Calculated properties

LAK on r2SCAN geometries gives a Zn atom (bonded to 4 O at 1.92 to 2.04 Å) in amorphous In-Zn oxide (In:Zn = 1:3) (defect-free, quenched sample 2) (remark: such values missed their lab check; a learned potential made the glass) a C_Q(⁶⁷Zn) of -20.1 MHz.
HSE06 on r2SCAN geometries predicts that a Zn atom (bonded to 4 O; 2.98 Å from the defect) at an O vacancy holding one H (charge +1; as H on metal; the missing O was bonded to 2 In and 1 Zn; nearest metals In at 1.9 Å, In at 2.2 Å, Zn at 3.0 Å, Ga at 3.2 Å and In at 3.7 Å) in amorphous oxide with a metal composition of In:Ga:Zn = 3:1:1 (remark: such values missed their lab check; a learned potential made the glass; includes a lasting rearrangement of the glass) has a C_Q(⁶⁷Zn) of -24.9 MHz.
DFT-r2SCAN predicts that a Zn atom (bonded to 4 O; 2.60 Å from the defect) at interstitial H (charge -1; as a hydroxyl; nearest metals In at 2.6 Å, Zn at 2.6 Å, In at 2.6 Å, Zn at 2.7 Å and In at 2.9 Å) in a-InZnO (In:Zn = 1:1) (remark: such values missed their lab check; a learned potential made the glass; it may ionize in a larger cell; metals trap two of the electrons, and in HSE06 such forms are almost never as stable as charge +1) has a C_Q(⁶⁷Zn) of 14.4 MHz and an electric field gradient asymmetry parameter of 0.51.
DFT-r2SCAN gives a Zn atom (bonded to 4 O; 2.78 Å from the defect) at an O vacancy holding one H (charge -1; as H on metal; the missing O was bonded to 1 Ga and 3 Zn; nearest metals Zn at 2.0 Å, Ga at 2.0 Å, In at 2.1 Å, Zn at 2.8 Å and Ga at 2.9 Å) in InGaZnO$_{4}$ (amorphous, quench rate = 3 K/ps) (remark: such values missed their lab check; a learned potential made the glass; metals trap two of the electrons, and in HSE06 such forms are almost never as stable as charge +1) a C_Q(⁶⁷Zn) of -29.3 MHz and an electric field gradient asymmetry parameter of 0.82.
HSE06 on r2SCAN geometries predicts that a Zn atom (bonded to 4 O and 1 H; to 4 O without the defect; 2.19 Å from the defect) at interstitial H (charge -1; as H on metal; nearest metals In at 1.8 Å, Zn at 2.2 Å, Zn at 2.9 Å, Zn at 2.9 Å and Ga at 3.1 Å) in amorphous oxide with a metal composition of In:Ga:Zn = 1:3:2 (remark: such values missed their lab check; a learned potential made the glass; usually not the lowest form at this charge; includes a lasting rearrangement of the glass) has a C_Q(⁶⁷Zn) of 40.1 MHz.
r2SCAN with semicore states gives a Zn atom (bonded to 4 O at 1.89 to 2.12 Å) in amorphous oxide with a metal composition of In:Ga:Zn = 1:3:6 (quenched sample no. 3, free of defects) (remark: such values missed their lab check; a learned potential made the glass) a C_Q(⁶⁷Zn) of 25.5 MHz.
LAK on r2SCAN geometries gives a Zn atom (bonded to 4 O at 1.91 to 2.09 Å) in amorphous oxide with a metal composition of In:Ga:Zn = 3:1:2 (quenched sample no. 4, free of defects) (remark: such values missed their lab check; a learned potential made the glass; the sign means little, as η is near 1) a C_Q(⁶⁷Zn) of 23.3 MHz.
r2SCAN with semicore states predicts that a Zn atom (bonded to 5 O at 1.98 to 2.43 Å) in amorphous oxide with a metal composition of In:Ga:Zn = 5:1:6 (quenched sample no. 4, free of defects) (remark: such values missed their lab check; a learned potential made the glass) has a C_Q(⁶⁷Zn) of 26.2 MHz.
LAK on r2SCAN geometries gives a Zn atom (bonded to 4 O; 2.58 Å from the defect) at interstitial H (charge +1; as a hydroxyl; nearest metals Zn at 2.4 Å, Zn at 2.6 Å, Zn at 2.6 Å, In at 2.7 Å and In at 2.8 Å) in a-InZnO (In:Zn = 1:2) (remark: such values missed their lab check; a learned potential made the glass) a C_Q(⁶⁷Zn) of 19.2 MHz.
DFT-r2SCAN predicts that a Zn atom (bonded to 4 O; 3.28 Å from the defect) at interstitial H (charge -1; as a hydroxyl; nearest metals Zn at 2.3 Å, Ga at 2.3 Å, Ga at 2.5 Å, Ga at 3.2 Å and Zn at 3.3 Å) in a-GaZnO (Ga:Zn = 1:1) (remark: such values missed their lab check; a learned potential made the glass; it may ionize in a larger cell; metals trap two of the electrons, and in HSE06 such forms are almost never as stable as charge +1; includes a lasting rearrangement of the glass) has a C_Q(⁶⁷Zn) of -4.0 MHz and an electric field gradient asymmetry parameter of 0.87.
LAK on r2SCAN geometries predicts that a Zn atom (bonded to 4 O; 3.75 Å from the defect) at an O vacancy (charge 0; the missing O was bonded to 2 In and 1 Zn; nearest metals In at 1.4 Å, In at 2.1 Å, Zn at 2.2 Å, In at 3.2 Å and Zn at 3.3 Å) in amorphous oxide with a metal composition of In:Ga:Zn = 5:1:3 (remark: such values missed their lab check; a learned potential made the glass; the sign means little, as η is near 1) has a C_Q(⁶⁷Zn) of -14.5 MHz.
LAK on r2SCAN geometries gives a Zn atom (bonded to 4 O; 3.01 Å from the defect) at interstitial H (charge -1; as H on metal; nearest metals In at 1.8 Å, In at 2.0 Å, Zn at 3.0 Å, Zn at 3.0 Å and Zn at 3.2 Å) in amorphous oxide with a metal composition of In:Ga:Zn = 1:1:4 (remark: such values missed their lab check; a learned potential made the glass; usually not the lowest form at this charge; includes a lasting rearrangement of the glass) a C_Q(⁶⁷Zn) of 21.7 MHz.
HSE06 on r2SCAN geometries gives a Zn atom (bonded to 4 O; 3.76 Å from the defect) at interstitial H (charge +1; as a hydroxyl; nearest metals Ga at 2.4 Å, Zn at 2.5 Å, Zn at 2.6 Å, Zn at 2.8 Å and Ga at 2.9 Å) in amorphous In-Ga-Zn oxide (In:Ga:Zn = 1:1:2) (remark: such values missed their lab check; a learned potential made the glass) a C_Q(⁶⁷Zn) of -25.0 MHz.
DFT-r2SCAN predicts that a Zn atom (bonded to 4 O at 1.94 to 1.99 Å) in amorphous Ga-Zn oxide (Ga:Zn = 1:2) (defect-free, quenched sample 1) (remark: such values missed their lab check; a learned potential made the glass) has a C_Q(⁶⁷Zn) of -12.3 MHz and an electric field gradient asymmetry parameter of 0.55.
r2SCAN with semicore states predicts that a Zn atom (bonded to 4 O at 1.92 to 2.02 Å) in amorphous Ga-Zn oxide (Ga:Zn = 1:5) (defect-free, quenched sample 2) (remark: such values missed their lab check; a learned potential made the glass) has a C_Q(⁶⁷Zn) of 15.1 MHz.
HSE06 on r2SCAN geometries predicts that a Zn atom (bonded to 3 O and 1 H; to 4 O without the defect; 1.78 Å from the defect) at an O vacancy holding one H (charge -1; as H on metal; the missing O was bonded to 2 In and 2 Zn; nearest metals Zn at 1.8 Å, Zn at 1.9 Å, In at 2.1 Å, In at 2.5 Å and Zn at 3.6 Å) in amorphous oxide with a metal composition of In:Ga:Zn = 4:2:3 (remark: such values missed their lab check; a learned potential made the glass; it may ionize in a larger cell; metals trap two of the electrons, and in HSE06 such forms are almost never as stable as charge +1) has a C_Q(⁶⁷Zn) of 22.0 MHz.
LAK on r2SCAN geometries predicts that a Zn atom (bonded to 4 O at 1.94 to 2.05 Å) in amorphous In-Ga-Zn oxide (In:Ga:Zn = 2:1:1) (defect-free, quenched sample 6) (remark: such values missed their lab check; a learned potential made the glass; the sign means little, as η is near 1) has a C_Q(⁶⁷Zn) of -22.2 MHz.
HSE06 on r2SCAN geometries predicts that a Zn atom (neighbours O at 1.91, 1.92 and 2.02 Å; H at 1.74 Å; nearest metal In at 3.12 Å; 1.74 Å from the defect) at an O vacancy holding one H (charge -1; as H on metal; the missing O was bonded to 3 In and 1 Zn; nearest metals Zn at 1.8 Å, In at 1.8 Å, In at 2.2 Å, Zn at 2.9 Å and In at 3.2 Å) in a-InZnO (In:Zn = 2:1) (remark: such values missed their lab check; a learned potential made the glass; it may ionize in a larger cell; metals trap two of the electrons, and in HSE06 such forms are almost never as stable as charge +1) has a C_Q(⁶⁷Zn) of -20.3 MHz and an electric field gradient asymmetry parameter of 0.68.
DFT-r2SCAN predicts that a Zn atom (bonded to 5 O; 3.53 Å from the defect) at interstitial H (charge -1; as a hydroxyl; nearest metals In at 2.3 Å, Zn at 2.4 Å, Zn at 2.5 Å, Zn at 2.5 Å and Zn at 2.6 Å) in a-InZnO (In:Zn = 1:5) (remark: such values missed their lab check; a learned potential made the glass; metals trap two of the electrons, and in HSE06 such forms are almost never as stable as charge +1; the sign means little, as η is near 1) has a C_Q(⁶⁷Zn) of 21.8 MHz and an electric field gradient asymmetry parameter of 0.99.
HSE06 on r2SCAN geometries predicts that a Zn atom (bonded to 6 O; to 5 O without the defect; 3.66 Å from the defect) at an O vacancy (charge 0; the missing O was bonded to 1 In and 2 Ga; nearest metals Ga at 1.2 Å, In at 1.9 Å, Ga at 2.1 Å, Ga at 3.3 Å and Zn at 3.4 Å) in amorphous oxide with a metal composition of In:Ga:Zn = 2:1:2 (remark: such values missed their lab check; a learned potential made the glass; it may ionize in a larger cell) has a C_Q(⁶⁷Zn) of 17.4 MHz.